Simulation summary

Within DFT-PBEsol, Mg3Zn2O5 (R-3m) is found to have an electron effective mass of 0.29 m_e.
Within SCAN+rVV10, LuTaO₄ (I-4m2, #119) (remark: doubtful) is found to have an electron effective mass of 0.50 m_e.